Computed values

RPBE at r2SCAN's lattice run on monoclinic HfO2 (P21/c), S–Ca complex (S_O–Ca_Hf), charge +2, at a 3-fold site of O, C1 symmetry, atom: the defect's S, with 2 O, 4 Hf and 1 Ca as neighbours finished: single-atom (Einstein) wavenumber (stiffest axis, with all other atoms held) = 522 cm-1
r2SCAN molecular dynamics run on rearranged form of bare β-Ga2O3(010), then modified (O replaced by 2 Cl: 0.7 per nm²), recoil ejection of GaCl from the surface, kick along the outward normal to the group GaCl as a whole with ligands that it shared with its neighbours, which has 3 Ga-O and 1 Cl-Ga bonds to the surface and whose Ga lies 0.93 Å below the highest atom, 1.37 nm² cell at 0 K, one trajectory after a recoil of 10.31 eV, the departing fragment being the kicked atoms with any ligands that hung on them, less any that have broken away finished: force pulling the departing fragment back (at 13.49 fs) = 4.61 eV/Å, force pulling the departing fragment back (at 26.52 fs) = 5.08 eV/Å, force pulling the departing fragment back (at 42.05 fs) = 3.78 eV/Å, force pulling the departing fragment back (at 62.44 fs) = 1.27 eV/Å, force pulling the departing fragment back (at 85.98 fs) = 1.49 eV/Å, force pulling the departing fragment back (at 112.21 fs) = 2.54 eV/Å
PBEsol run on α-cristobalite SiO2(101) surface with 4.9 single silanol groups per nm², band of the Si-O stretch of OH bonded to Si (one mode per cell) at the reacting site after the step O-H* + Ir(EtCp)(cod) → O-Ir(cod)* + EtCpH (cod = 1,5-cyclooctadiene), 1.6 nm² surface cell (remark: not checked against measurements; another conformer than in r2SCAN+rVV10; the product may have lower forms) finished: infrared intensity (per cell, field normal to the surface) = 30 km/mol
transition-state theory on r2SCAN+rVV10 run on GaN(10-10) surface with one NH2 bonded to each topmost Ga atom and one H to each topmost N atom, reaction N-H* + WF6 → N-WF5* + HF (first ligand exchange), cell area 0.99 nm² (remark: this method missed its lab check on barriers; other bonds change too) finished: log10 of the rate constant of crossing the barrier in s⁻¹ (from the adsorbed state, 100 °C) = 1.6, log10 of the rate constant of crossing the barrier in s⁻¹ (from the adsorbed state, 200 °C) = 4.0, log10 of the rate constant of crossing the barrier in s⁻¹ (from the adsorbed state, 300 °C) = 5.6, log10 of the rate constant of crossing the barrier in s⁻¹ (from the adsorbed state, 400 °C) = 6.8
r2SCAN+rVV10//rev-vdW-DF2 run on SiH3Cl adsorbed on the silicon-terminated (112) face of tetragonal MoSi2 already covered with 8.1 chlorine atoms per square nanometer, supercell area of 1.24 nm² (remark: the same calculation in rev-vdW-DF2 missed its lab check on clean surfaces; the surface itself rearranges; the layer has a lower arrangement that the search missed; may include a further rebuilding of the surface) finished: adsorption energy (negative if bound) = -0.35 eV, change in adsorption energy from the clean surface (positive if weaker) = 0.00 eV
HSE06 (relaxed in HSE06) run on self-trapped holes (a peroxide at charge +2) in amorphous Ga-Zn oxide (Ga:Zn = 5:1), on atoms within a few Å of an O site at the VBM, initial O–Ga bond lengths 1.82, 1.86 and 1.92 Å (remark: a learned potential made the glass; not checked against measurements, and a related check on crystals missed; one site in one model) finished: effective correlation energy U = -1.36 eV
r2SCAN+rVV10 run on borophosphosilicate glass with three B and two P to 14 Si (modelled as Si28B6P4O75), reaction P=O + H2 → P(H)-OH of one molecule with one P=O bond, at one 1.46 Å bond picked for a low transition state, with the attacked P bonded to O at 1.46, O at 1.55, O at 1.57 and O at 1.57 Å, and the double bond's O to 1 P, in the product (remark: the glass is a bond-switching model) finished: Bader charge of the attacked P = 3.53 e, Bader charge of the double bond's O = -1.38 e, Bader charge of the molecule's attacking H = -0.49 e, Bader charge of the transferred H = 0.62 e
r2SCAN run on (100) surface of molybdenum, initially bare, with 1.3 nitrogen atoms added per square nanometer, recoil ejection of Mo from the surface, Mo kicked along the outward surface normal, bonded to the surface by 9 Mo-Mo and 1 Mo-N bonds, 0.60 Å beneath the topmost atom, 0.79 nm² supercell, T = 0 K finished: mean length of its Mo-Mo bonds to the surface (before the kick) = 2.88 Å, length of its Mo-N bond to the surface (before the kick) = 2.15 Å, Bader charge of the kicked Mo (before the kick) = 0.21 e, mean Bader charge of the Mo bonded to it (before the kick) = 0.07 e, mean Bader charge of the N bonded to it (before the kick) = -1.29 e
HISS + one-dimensional multiphonon theory with HSE06 coupling run on 2H-AlN, vacancy–Si complex (V_Al–Si_Al), spin magnetic moments of 2 and 1 μB in charge states 0 and -1, respectively (remark: from an extrapolated curve; other routes probably dominate; such values missed their lab check badly, and real capture can be far faster) finished: direct multiphonon capture cross-section at 300 K (hole capture at charge -1) = 8.8e-20 cm²
optB86b-vdW on r2SCAN geometries run on hexagonal V2AlC (P63/mmc), migration of the Nb interstitial (remark: not checked against measurements) finished: migration barrier (within the (001) plane) = 1.34 eV, upper bound on the migration barrier (in all three dimensions) = 4.73 eV, solution energy at the highest saddle (against bulk Nb) = 5.40 eV
HSE06 run on Al on Ga's site near the interface of amorphous Al2O3 on amorphous InGaZnO4, 4.0 Å into the amorphous InGaZnO4 from interface 1, at a site bonded to 4 O, Fermi level at the VBM of amorphous InGaZnO4, against fcc Al and α-Ga (remark: one site in one model; a hybrid's energy for a metal is a doubtful reference; not checked against measurements) finished: formation energy (charge 0) = -2.72 eV
r2SCAN run on C replacing O, plus added H, near the interface of an amorphous Al2O3 layer on amorphous InGaZn4O7, depth in a-InGaZn4O7 = 6.6 Å, relative to interface 1 (remark: one site in one model; includes a wider rearrangement of the stack; an unsure charge correction; the passivant doesn't stay bonded at the defect; its depth differs with its charge; not checked against measurements) finished: binding energy (positive if bound) relative to a free H atom (Fermi level at the CBM of amorphous InGaZn4O7) = 2.88 eV
HSE06 run on cubic Y2O3 (Ia-3), vacancy–Zr complex (V_Y–Zr_Y), charge -1, spin 1/2, on the Y site with 6 O at a mean 2.28 Å and the Y site with 6 O at a mean 2.28 Å, about C1 symmetry, nucleus: O with 3 Y at 2.28 to 2.40 Å, with the most spin (remark: this charge is never the stable one) finished: isotropic ¹⁷O hyperfine coupling a = -40.8 MHz, axial ¹⁷O hyperfine coupling b (A∥ = a + 2b) = -126 MHz, quadrupole coupling eQVzz/h of ¹⁷O = -16.0 MHz, field-gradient asymmetry η = 0.03, net spin on the atom (in its Voronoi cell) = 0.887 electrons, net s spin on the atom (in its PAW sphere) = 0.012 electrons
RPBE//rev-vdW-DF2 run on HCl(ads) → Cl(ads) + H(ads) on IrSi(011) (Si termination, axes b < a < c) with 12.7 F nm⁻² preadsorbed, supercell area of 1.57 nm² (remark: the layer has a lower arrangement that the search missed; the surface itself rearranges; counts from the reactant's rearranged layer; the search may have missed a lower arrangement of the layer; may include a further rebuilding of the surface; the layer is metastable; only an estimate, as no saddle converged) finished: energy of the transition state less that on the clean surface, both relative to the gas = 0.46 eV
PBEsol (partly with r2SCAN force constants) + T-matrix and Boltzmann transport run on 4H-SiC (P63mc), substitutional Ta impurity at the C site (Ta_C), off-center Ta_C at the k site of the 4H polytype, q = +2, 1 unpaired electron, 1×10²⁰ defects cm⁻³, without phonon-carrier scattering, isotropic average (remark: the same calculation in r2SCAN missed its lab check on dopants that give free carriers; leaves out scattering by the defect's spin or reorientation; from a small supercell, whose images affect the defect strongly) finished: lattice thermal conductivity at 300 K (with only the defect's mass change) = 127 W/(m K)
RPBE//rev-vdW-DF2 run on cleavage of Si2H6* to 2 SiH3* on Ni/Si-terminated NiSi(111) at 8.6 CO nm⁻² precoverage, supercell area of 1.16 nm² (remark: the saddle has no imaginary mode on a rigid slab; the surface itself rearranges; the layer rearranges into a higher form than its reference, and a lower one may exist; DFT didn't follow the whole path) finished: energy of the transition state relative to the gas-phase reactant = 3.35 eV
ωB97X-D3(BJ) run on gas-phase ligand exchange Pt(CH3)3Cp + Zn(C2H5)2 → Pt(C2H5)(CH3)2Cp + Zn(C2H5)(CH3) finished: Pt-C distance (reacting bond in the first reactant) = 2.05 Å, Pt-C Mayer bond order (reacting bond in the first reactant) = 0.94, Hirshfeld charge on the Pt in the first reactant = 0.49 e, Zn-C distance (reacting bond in the second reactant) = 1.96 Å, Zn-C Mayer bond order (reacting bond in the second reactant) = 0.97, Hirshfeld charge on the Zn in the second reactant = 0.48 e
LDA run on rock-salt BaO with 2 Ca for Ba in 16 formula units, one quasi-random cell, stress-free, space group Fmm2, pseudocubic axes a ≤ b ≤ c (remark: not checked against measurements) finished: lattice constant a = 5.334 Å, lattice constant b = 5.334 Å, lattice constant c = 5.416 Å, volume per formula unit = 38.53 Å³, largest deviation of a cell angle from 90° = 0.2 degrees
optB88-vdW//rev-vdW-DF2 run on reaction (CH3)2NNH2* → N(CH3)2* + NH2* on Ru(0001) precovered with 1.3 dmpd per nm², 1.59 nm² cell, dmpd: 2,4-dimethylpentadienyl (remark: the same calculation in rev-vdW-DF2 missed its lab check on clean surfaces' barriers; the clean surface's cell may differ in width) finished: energy of the transition state less that on the clean surface, both relative to the gas = 0.39 eV
ωB97M-V//r2SCAN+rVV10 run on anatase TiO2(001) with a terminal hydroxyl coverage of 4.7 OH/nm², reaction (O)2Ti(NMe2)2* + H2O → (O)2Ti(NMe2)(OH)* + HNMe2 (co-reactant's ligand exchange; following O-H* + Ti(NMe2)4 → O-Ti(NMe2)3* + HNMe2 and then O-H* + O-Ti(NMe2)3* → (O)2Ti(NMe2)2* + HNMe2; the grafted Ti is bonded to two O of the surface), 1.28 nm² supercell (remark: not checked against measurements; other bonds change too; the starting fragment isn't quite the equation's) finished: adsorption energy before reaction (negative if bound) = -0.91 eV
PBE0-D3(BJ)/SMD//B3LYP-D4 run on hydrolysis of B-N in B(NH2)(OH)-NHB(NH2)2 (boron nitride cluster model) by H2O, H3PO4-assisted, in aqueous solution, associative pathway, 3 additional explicit waters, etchant concentration 1 mol/L (remark: this method missed its lab check; no saddle was found, so a constrained structure stands in for it) finished: Gibbs energy of the first transition state relative to the separated reactants (B-O forms, 25 °C) = 27.1 kJ/mol
r2SCAN on r2SCAN+rVV10 geometries run on adsorbate-free (111) surface of CoSi2 with Si/Co/Si as its top three atomic layers, Si atom (bonded to 3 H, and to Co and Si of the surface) of intact adsorbed SiH3, at a coverage of 0.91/nm² finished: Bader charge of Si (ground state) = 1.82 e, Bader charge of Si (with the core hole, counting its charge) = 0.81 e, adsorbate's gain of Bader electrons with the core hole (which overstates the charge transfer) = 1.07
optB88-vdW//rev-vdW-DF2 run on the reaction Al(CH3)3* → Al(CH3)2* + CH3* on Al-terminated θ-CuAl2(001) precovered with 1.1 iPr-amd per nm², 1.83 nm² cell, iPr-amd: N,N'-diisopropylacetamidinate (remark: the same calculation in rev-vdW-DF2 missed its lab check on clean surfaces' barriers) finished: activation barrier from the adsorbed reactant = 0.38 eV, reverse activation barrier from the separately adsorbed products = 0.48 eV, energy of the transition state relative to the gas-phase reactant = -0.72 eV
HSE06 run on HfZrO4 (Pc), Y–Al complex (Y_Hf–Al_Zr), alloy with ordered site occupancies, energetically preferred defect structure taken separately for each charge (remark: not checked against measurements) finished: change in formation energy at a hydrostatic volume change of -1.5% (charge -2, Fermi level at the valence band top) = 94 meV, change in formation energy at a hydrostatic volume change of +1.5% (charge -2, Fermi level at the valence band top) = -109 meV, change in formation energy at +2% biaxial strain in the (001) plane (charge -2, Fermi level at the valence band top) = -212 meV, change in formation energy at +1% strain under uniaxial stress along [100] (charge -2, Fermi level at the valence band top) = -16 meV